Relaxed structures from a DFT study of the etch step (*N)SiF3 + HF(g) → *NH + SiF4(g) (HF breaking the last Si-N back bond, with a neighbouring group of the surface as the proton's relay; once the site has reacted with 2 HF) on amorphous Si3N4 with 4.3 NH2 and 4.3 NH per nm²

They can include metastable forms, forms that only their symmetry keeps from distorting, and reference structures, such as a clean host or a free molecule. Many lattices were held, and may come from another functional. Learned potentials proposed many of the starting structures, and made any amorphous part.

A slab (4 F, 29 H, 45 N and 31 Si atoms), relaxed in r2SCAN+rVV10 with the first 39 atoms held:
109
Lattice="10.7284 0 0 0.5929 10.8538 0 0 0 25" pbc="T T F"
H 2.188 4.547 6
H 5.754 2.33 6.18
H 10.494 4.261 6.169
H 3.997 7.335 6.398
H 6.981 8.052 6.418
H 3.483 2.948 6.589
H 6.258 10.457 6.727
H 5.228 4.859 6.786
Si 1.007 4.577 6.898
H 1.956 8.568 7.009
H 10.335 1.802 7.179
N 3.734 6.919 7.282
Si 5.192 1.868 7.478
N 3.711 2.662 7.536
N 8.811 6.255 7.483
H 2.967 10.382 7.474
N 5.474 0.144 7.553
H 8.732 0.884 7.606
H 11.187 8.916 7.608
N 0.959 6.191 7.706
Si 7.428 7.49 7.714
N 8.138 0.096 7.828
Si 4.791 5.75 7.882
Si 2.231 7.385 7.867
N 10.335 8.554 8.019
N 1.193 3.546 8.275
Si 10.277 6.88 8.401
N 3.258 10.443 8.433
Si 10.619 2.415 8.501
N 6.178 6.616 8.522
Si 6.697 0.455 8.707
N 6.376 2.136 8.839
Si 2.889 3.427 8.774
Si 9.291 9.658 8.783
Si 8.696 4.95 8.914
N 7.897 8.588 8.904
N 9.094 3.269 8.985
N 3.942 4.813 9.137
N 2.371 7.853 9.543
Si 2.241 0.79 9.618
N 0.529 1.145 9.573
Si 3.473 9.256 9.632
Si 7.526 3.036 9.785
N 9.801 5.945 9.778
N 7.249 4.736 9.856
N 3.085 2.246 10.011
N 4.958 8.613 10.005
Si 6.62 8.919 10.038
Si 6.414 6.195 10.213
N 9.619 10.558 10.299
N 7.06 10.542 10.355
Si 3.93 5.055 10.834
N 3.38 10.553 10.817
Si 10.498 0.275 10.913
Si 1.957 7.057 11.087
N 6.981 7.595 11.106
N 2.317 5.342 11.279
N 5.011 6.244 11.262
N 8.026 2.604 11.386
Si 10.035 5.746 11.443
Si 8.388 10.371 11.495
N 4.624 3.722 11.637
Si 4.693 7.914 11.627
N 0.913 9.677 11.62
Si 3.568 2.424 11.666
N 11.095 7.058 11.696
N 10.595 4.161 11.861
H 7.275 2.921 12.002
N 2.999 7.976 12.154
N 10.471 1.368 12.283
Si 9.528 2.846 12.282
N 8.913 8.857 12.289
Si 4.186 10.601 12.33
Si 1.492 4.307 12.445
Si 10.57 8.551 12.368
N 4.442 1.211 12.548
H 5.063 4.019 12.5
N 8.692 6.012 12.466
Si 7.899 7.506 12.535
N 2.157 2.699 12.605
N 5.175 9.25 12.623
H 7.403 1.324 12.928
Si 2.027 9.294 12.89
N 7.486 0.327 12.964
H 8.612 5.333 13.223
Si 1.205 1.395 13.274
H 5.818 9.152 13.402
N 2.79 10.756 13.379
H 8.107 0.034 13.71
N 8.937 3.303 13.845
N 0.732 8.714 13.867
N 1.612 5.084 13.969
H 2.11 5.96 14.031
N 7.079 7.676 14.04
Si 4.899 1.56 14.114
F 6.078 2.621 14.173
H 8.232 2.748 14.31
H 6.572 6.889 14.424
H 9.693 3.473 14.502
H 0.787 7.972 14.551
H 1.71 4.526 14.804
H 7.621 8.127 14.768
N 0.719 1.88 14.854
F 5.343 0.282 14.952
F 3.806 2.219 15.051
H 10.675 1.348 15.24
H 7.426 10.349 15.415
H 1.478 1.871 15.526
F 8.21 9.978 15.761

A slab (29 H, 45 N and 30 Si atoms), relaxed in r2SCAN+rVV10 with the first 39 atoms held:
104
Lattice="10.7284 0 0 0.5929 10.8538 0 0 0 25" pbc="T T F"
H 2.188 4.547 6
H 5.754 2.33 6.18
H 10.494 4.261 6.169
H 3.997 7.335 6.398
H 6.981 8.052 6.418
H 3.483 2.948 6.589
H 6.258 10.457 6.727
H 5.228 4.859 6.786
Si 1.007 4.577 6.898
H 1.956 8.568 7.009
H 10.335 1.802 7.179
N 3.734 6.919 7.282
Si 5.192 1.868 7.478
N 3.711 2.662 7.536
N 8.811 6.255 7.483
H 2.967 10.382 7.474
N 5.474 0.144 7.553
H 8.732 0.884 7.606
H 11.187 8.916 7.608
N 0.959 6.191 7.706
Si 7.428 7.49 7.714
N 8.138 0.096 7.828
Si 4.791 5.75 7.882
Si 2.231 7.385 7.867
N 10.335 8.554 8.019
N 1.193 3.546 8.275
Si 10.277 6.88 8.401
N 3.258 10.443 8.433
Si 10.619 2.415 8.501
N 6.178 6.616 8.522
Si 6.697 0.455 8.707
N 6.376 2.136 8.839
Si 2.889 3.427 8.774
Si 9.291 9.658 8.783
Si 8.696 4.95 8.914
N 7.897 8.588 8.904
N 9.094 3.269 8.985
N 3.942 4.813 9.137
N 2.371 7.853 9.543
Si 2.23 0.782 9.625
N 0.513 1.129 9.564
Si 3.467 9.253 9.626
Si 7.532 3.03 9.785
N 9.81 5.936 9.781
N 7.258 4.733 9.871
N 3.048 2.255 10.008
N 4.962 8.621 10.009
Si 6.625 8.915 10.042
Si 6.424 6.195 10.213
N 9.619 10.524 10.324
N 7.061 10.547 10.367
Si 3.943 5.059 10.835
N 3.327 10.512 10.818
Si 10.506 0.261 10.917
Si 1.959 7.054 11.092
N 7.02 7.588 11.093
N 8.069 2.488 11.324
N 2.33 5.338 11.298
N 5.021 6.257 11.262
Si 10.051 5.731 11.45
Si 8.393 10.371 11.529
H 5.28 0.936 11.577
Si 3.605 2.422 11.648
N 4.652 3.728 11.606
Si 4.678 7.92 11.623
N 0.913 9.672 11.645
N 11.097 7.055 11.699
N 10.6 4.136 11.879
H 7.313 2.467 12.001
N 3.002 7.969 12.161
N 4.554 1.158 12.276
N 10.518 1.356 12.284
Si 9.532 2.799 12.267
Si 4.204 10.614 12.313
Si 10.59 8.541 12.399
N 8.928 8.862 12.358
H 5.1 3.97 12.481
Si 1.508 4.29 12.455
N 8.724 6.016 12.489
Si 7.908 7.498 12.532
N 2.225 2.694 12.643
N 5.192 9.246 12.612
Si 2.053 9.306 12.889
N 7.429 0.358 12.979
H 6.57 0.892 13.049
H 8.554 5.297 13.189
Si 1.248 1.395 13.272
H 5.767 9.133 13.44
N 2.836 10.772 13.383
N 8.844 3.203 13.809
H 8.134 10.618 13.789
N 0.78 8.696 13.889
N 1.572 5.103 13.972
H 2.21 5.883 14.047
N 7.024 7.621 14.022
H 8.251 2.468 14.183
H 6.386 6.863 14.24
H 9.551 3.419 14.505
H 0.885 7.903 14.509
N 0.733 1.883 14.849
H 1.57 4.539 14.81
H 7.618 7.775 14.829
H 10.68 1.343 15.204
H 1.473 1.85 15.542

A slab (29 H, 45 N and 30 Si atoms), relaxed in r2SCAN+rVV10 with the first 39 atoms held:
104
Lattice="10.7284 0 0 0.5929 10.8538 0 0 0 25" pbc="T T F"
H 2.188 4.547 6
H 5.754 2.33 6.18
H 10.494 4.261 6.169
H 3.997 7.335 6.398
H 6.981 8.052 6.418
H 3.483 2.948 6.589
H 6.258 10.457 6.727
H 5.228 4.859 6.786
Si 1.007 4.577 6.898
H 1.956 8.568 7.009
H 10.335 1.802 7.179
N 3.734 6.919 7.282
Si 5.192 1.868 7.478
N 3.711 2.662 7.536
N 8.811 6.255 7.483
H 2.967 10.382 7.474
N 5.474 0.144 7.553
H 8.732 0.884 7.606
H 11.187 8.916 7.608
N 0.959 6.191 7.706
Si 7.428 7.49 7.714
N 8.138 0.096 7.828
Si 4.791 5.75 7.882
Si 2.231 7.385 7.867
N 10.335 8.554 8.019
N 1.193 3.546 8.275
Si 10.277 6.88 8.401
N 3.258 10.443 8.433
Si 10.619 2.415 8.501
N 6.178 6.616 8.522
Si 6.697 0.455 8.707
N 6.376 2.136 8.839
Si 2.889 3.427 8.774
Si 9.291 9.658 8.783
Si 8.696 4.95 8.914
N 7.897 8.588 8.904
N 9.094 3.269 8.985
N 3.942 4.813 9.137
N 2.371 7.853 9.543
Si 2.226 0.785 9.62
N 0.51 1.135 9.566
Si 3.454 9.255 9.635
Si 7.53 3.033 9.786
N 9.805 5.942 9.784
N 7.26 4.74 9.879
N 3.049 2.255 10.007
N 4.958 8.642 10.004
Si 6.614 8.926 10.013
Si 6.404 6.197 10.215
N 9.622 10.532 10.312
N 7.06 10.548 10.361
Si 3.94 5.046 10.836
N 3.299 10.518 10.819
Si 10.508 0.26 10.917
Si 1.992 7.064 11.106
N 6.93 7.632 11.133
N 5.001 6.251 11.238
N 8.056 2.486 11.329
N 2.336 5.339 11.311
Si 10.062 5.742 11.454
Si 8.4 10.346 11.507
H 5.261 0.919 11.577
N 4.652 3.716 11.613
Si 4.753 7.925 11.636
N 0.904 9.669 11.649
Si 3.599 2.413 11.651
N 0.394 7.052 11.697
N 10.595 4.138 11.88
H 7.292 2.513 11.999
N 3.042 7.999 12.163
N 4.535 1.136 12.278
N 10.5 1.355 12.287
Si 9.524 2.804 12.263
N 8.922 8.829 12.296
Si 4.157 10.607 12.324
Si 10.583 8.527 12.389
H 5.074 3.979 12.497
Si 1.505 4.29 12.459
N 8.746 6.037 12.504
N 2.214 2.688 12.639
Si 7.876 7.484 12.553
N 5.159 9.249 12.717
H 6.11 9.586 12.843
Si 2.039 9.296 12.899
N 7.342 0.248 12.964
H 6.605 0.928 13.083
H 8.478 5.26 13.106
Si 1.23 1.399 13.276
N 2.801 10.772 13.392
N 8.826 3.219 13.798
H 8.232 10.661 13.82
N 0.76 8.682 13.887
N 1.564 5.101 13.977
N 6.953 7.396 13.985
H 2.251 5.838 14.07
H 8.208 2.517 14.191
H 6.2 8.021 14.228
H 9.526 3.446 14.498
H 0.86 7.883 14.501
N 0.718 1.906 14.847
H 1.522 4.533 14.811
H 7.349 6.931 14.786
H 10.684 1.355 15.225
H 1.468 1.904 15.53

A slab (29 H, 45 N and 30 Si atoms), relaxed in r2SCAN+rVV10 with the first 39 atoms held:
104
Lattice="10.7284 0 0 0.5929 10.8538 0 0 0 25" pbc="T T F"
H 2.188 4.547 6
H 5.754 2.33 6.18
H 10.494 4.261 6.169
H 3.997 7.335 6.398
H 6.981 8.052 6.418
H 3.483 2.948 6.589
H 6.258 10.457 6.727
H 5.228 4.859 6.786
Si 1.007 4.577 6.898
H 1.956 8.568 7.009
H 10.335 1.802 7.179
N 3.734 6.919 7.282
Si 5.192 1.868 7.478
N 3.711 2.662 7.536
N 8.811 6.255 7.483
H 2.967 10.382 7.474
N 5.474 0.144 7.553
H 8.732 0.884 7.606
H 11.187 8.916 7.608
N 0.959 6.191 7.706
Si 7.428 7.49 7.714
N 8.138 0.096 7.828
Si 4.791 5.75 7.882
Si 2.231 7.385 7.867
N 10.335 8.554 8.019
N 1.193 3.546 8.275
Si 10.277 6.88 8.401
N 3.258 10.443 8.433
Si 10.619 2.415 8.501
N 6.178 6.616 8.522
Si 6.697 0.455 8.707
N 6.376 2.136 8.839
Si 2.889 3.427 8.774
Si 9.291 9.658 8.783
Si 8.696 4.95 8.914
N 7.897 8.588 8.904
N 9.094 3.269 8.985
N 3.942 4.813 9.137
N 2.371 7.853 9.543
Si 2.229 0.782 9.625
N 0.512 1.128 9.564
Si 3.467 9.252 9.626
Si 7.533 3.03 9.786
N 9.81 5.936 9.781
N 7.258 4.732 9.87
N 3.047 2.254 10.007
N 4.962 8.621 10.011
Si 6.626 8.914 10.043
Si 6.425 6.194 10.212
N 9.618 10.521 10.325
N 7.061 10.546 10.367
Si 3.944 5.06 10.835
N 3.325 10.511 10.817
Si 10.506 0.26 10.917
Si 1.958 7.054 11.092
N 7.026 7.586 11.091
N 8.074 2.487 11.322
N 2.331 5.338 11.298
N 5.022 6.258 11.263
Si 10.05 5.73 11.45
Si 8.393 10.368 11.53
H 5.277 0.935 11.567
Si 3.606 2.422 11.647
N 4.652 3.728 11.605
Si 4.676 7.919 11.624
N 0.913 9.671 11.647
N 11.096 7.054 11.701
N 10.601 4.135 11.878
H 7.322 2.436 12.001
N 3.002 7.967 12.163
N 4.554 1.157 12.271
N 10.52 1.355 12.285
Si 9.534 2.799 12.267
Si 4.204 10.613 12.31
Si 10.59 8.54 12.401
N 8.927 8.862 12.362
H 5.105 3.967 12.478
Si 1.509 4.289 12.454
N 8.721 6.012 12.488
Si 7.908 7.496 12.533
N 2.226 2.693 12.643
N 5.196 9.247 12.608
Si 2.054 9.305 12.89
N 7.424 0.36 12.978
H 6.553 0.876 13.043
H 8.56 5.296 13.193
Si 1.25 1.394 13.273
N 2.838 10.77 13.383
H 5.749 9.127 13.45
N 8.851 3.203 13.812
H 8.133 10.622 13.788
N 0.781 8.696 13.891
N 1.573 5.101 13.972
H 2.21 5.883 14.047
N 7.024 7.615 14.024
H 8.26 2.469 14.19
H 6.409 6.843 14.255
H 9.562 3.421 14.504
H 0.887 7.902 14.51
H 1.575 4.536 14.809
H 7.618 7.796 14.825
N 0.738 1.882 14.851
H 10.683 1.344 15.207
H 1.478 1.849 15.543

A slab (4 F, 29 H, 45 N and 31 Si atoms), relaxed in r2SCAN+rVV10 with the first 39 atoms held:
109
Lattice="10.7284 0 0 0.5929 10.8538 0 0 0 25" pbc="T T F"
H 2.188 4.547 6
H 5.754 2.33 6.18
H 10.494 4.261 6.169
H 3.997 7.335 6.398
H 6.981 8.052 6.418
H 3.483 2.948 6.589
H 6.258 10.457 6.727
H 5.228 4.859 6.786
Si 1.007 4.577 6.898
H 1.956 8.568 7.009
H 10.335 1.802 7.179
N 3.734 6.919 7.282
Si 5.192 1.868 7.478
N 3.711 2.662 7.536
N 8.811 6.255 7.483
H 2.967 10.382 7.474
N 5.474 0.144 7.553
H 8.732 0.884 7.606
H 11.187 8.916 7.608
N 0.959 6.191 7.706
Si 7.428 7.49 7.714
N 8.138 0.096 7.828
Si 4.791 5.75 7.882
Si 2.231 7.385 7.867
N 10.335 8.554 8.019
N 1.193 3.546 8.275
Si 10.277 6.88 8.401
N 3.258 10.443 8.433
Si 10.619 2.415 8.501
N 6.178 6.616 8.522
Si 6.697 0.455 8.707
N 6.376 2.136 8.839
Si 2.889 3.427 8.774
Si 9.291 9.658 8.783
Si 8.696 4.95 8.914
N 7.897 8.588 8.904
N 9.094 3.269 8.985
N 3.942 4.813 9.137
N 2.371 7.853 9.543
Si 2.24 0.793 9.611
N 0.532 1.145 9.564
Si 3.467 9.26 9.64
Si 7.523 3.032 9.783
N 9.79 5.96 9.782
N 7.256 4.739 9.87
N 3.083 2.247 10.011
N 4.964 8.638 10.002
Si 6.623 8.937 10.022
Si 6.395 6.191 10.213
N 9.641 10.553 10.285
N 7.077 10.551 10.361
Si 3.933 5.037 10.834
N 3.355 10.559 10.82
Si 10.519 0.26 10.906
Si 1.99 7.067 11.105
N 6.896 7.627 11.142
N 4.991 6.239 11.24
N 8.033 2.488 11.332
N 2.325 5.332 11.294
Si 10.033 5.751 11.438
Si 8.424 10.399 11.489
N 4.636 3.706 11.624
Si 4.772 7.92 11.638
N 0.914 9.651 11.614
Si 3.584 2.409 11.664
N 0.397 7.031 11.726
N 10.562 4.147 11.848
H 7.241 2.438 11.969
N 3.043 7.998 12.166
N 8.902 8.825 12.215
N 10.497 1.358 12.269
Si 9.503 2.796 12.268
Si 4.147 10.595 12.342
Si 1.463 4.273 12.393
Si 10.559 8.535 12.359
N 4.431 1.188 12.547
H 5.138 3.984 12.457
N 8.684 6.006 12.459
Si 7.87 7.492 12.54
N 2.164 2.701 12.603
N 5.165 9.257 12.712
H 6.113 9.6 12.848
Si 2.013 9.28 12.907
N 7.546 0.27 13.013
H 7.728 1.225 13.299
Si 1.205 1.39 13.276
H 8.866 5.587 13.369
N 2.765 10.748 13.39
H 8.488 10.521 13.748
N 8.836 2.978 13.846
H 8.062 3.62 13.949
N 0.703 8.712 13.867
N 1.533 5.055 13.99
H 2.134 5.877 13.975
N 7.018 7.44 14.017
Si 4.911 1.565 14.115
F 6.011 2.705 14.099
H 6.36 8.144 14.315
H 9.509 3.138 14.586
H 10.973 5.521 14.565
H 0.703 8.005 14.589
H 1.896 4.416 14.693
N 0.7 1.895 14.84
H 7.51 7.037 14.804
F 5.417 0.336 14.952
F 3.777 2.205 15.026
F 10.105 5.868 14.98
H 10.664 1.35 15.226
H 1.448 1.923 15.523

A slab (3 F, 28 H, 45 N and 31 Si atoms), relaxed in r2SCAN+rVV10 with the first 39 atoms held:
107
Lattice="10.7284 0 0 0.5929 10.8538 0 0 0 25" pbc="T T F"
H 2.188 4.547 6
H 5.754 2.33 6.18
H 10.494 4.261 6.169
H 3.997 7.335 6.398
H 6.981 8.052 6.418
H 3.483 2.948 6.589
H 6.258 10.457 6.727
H 5.228 4.859 6.786
Si 1.007 4.577 6.898
H 1.956 8.568 7.009
H 10.335 1.802 7.179
N 3.734 6.919 7.282
Si 5.192 1.868 7.478
N 3.711 2.662 7.536
N 8.811 6.255 7.483
H 2.967 10.382 7.474
N 5.474 0.144 7.553
H 8.732 0.884 7.606
H 11.187 8.916 7.608
N 0.959 6.191 7.706
Si 7.428 7.49 7.714
N 8.138 0.096 7.828
Si 4.791 5.75 7.882
Si 2.231 7.385 7.867
N 10.335 8.554 8.019
N 1.193 3.546 8.275
Si 10.277 6.88 8.401
N 3.258 10.443 8.433
Si 10.619 2.415 8.501
N 6.178 6.616 8.522
Si 6.697 0.455 8.707
N 6.376 2.136 8.839
Si 2.889 3.427 8.774
Si 9.291 9.658 8.783
Si 8.696 4.95 8.914
N 7.897 8.588 8.904
N 9.094 3.269 8.985
N 3.942 4.813 9.137
N 2.371 7.853 9.543
Si 2.24 0.794 9.611
N 0.53 1.146 9.565
Si 3.464 9.259 9.639
Si 7.522 3.034 9.781
N 9.793 5.952 9.779
N 7.258 4.74 9.876
N 3.085 2.245 10.01
N 4.963 8.639 9.998
Si 6.621 8.937 10.02
Si 6.393 6.192 10.212
N 9.641 10.548 10.286
N 7.076 10.55 10.362
Si 3.928 5.035 10.837
N 3.351 10.559 10.82
Si 10.515 0.267 10.908
Si 1.994 7.062 11.101
N 6.892 7.629 11.144
N 4.991 6.237 11.239
N 8.03 2.492 11.333
N 2.325 5.335 11.304
Si 10.056 5.745 11.439
Si 8.424 10.39 11.487
N 4.633 3.703 11.627
Si 4.769 7.921 11.631
N 0.908 9.667 11.627
Si 3.573 2.41 11.667
N 0.392 7.052 11.675
N 10.569 4.137 11.839
H 7.231 2.431 11.96
N 3.044 8.003 12.158
N 8.903 8.82 12.225
N 10.486 1.36 12.273
Si 9.506 2.804 12.259
Si 10.564 8.53 12.347
Si 4.137 10.593 12.343
Si 1.467 4.291 12.437
H 5.101 3.992 12.478
N 8.735 6.042 12.488
Si 7.869 7.493 12.542
N 4.425 1.185 12.553
N 2.156 2.694 12.599
N 5.161 9.256 12.71
H 6.109 9.605 12.836
Si 2.012 9.274 12.903
N 7.544 0.265 13.009
H 8.588 5.335 13.197
H 7.72 1.222 13.277
Si 1.202 1.394 13.272
N 2.757 10.744 13.396
H 8.496 10.527 13.748
N 8.842 3.033 13.832
N 0.715 8.664 13.863
H 7.931 3.426 14.005
N 1.505 5.098 13.959
N 6.982 7.427 14.001
Si 4.89 1.542 14.128
F 5.991 2.687 14.135
H 2.238 5.785 14.08
H 6.258 8.09 14.237
H 0.799 7.852 14.463
H 9.479 3.15 14.607
N 0.69 1.903 14.838
H 1.425 4.515 14.782
H 7.47 7.109 14.826
F 5.418 0.31 14.949
F 3.762 2.157 15.057
H 10.694 1.318 15.24
H 1.455 1.962 15.502
